Simulation summary

Q: What does r²SCAN+rVV10 give for rhombohedral GaAlN₂ [R3m] (R3m order with 50% unlike pairs) (remark: doubtful: it includes the strain energy of another functional's geometry)?
A: The energy relative to the R3m order with 38% unlike pairs is -0.805 meV/atom.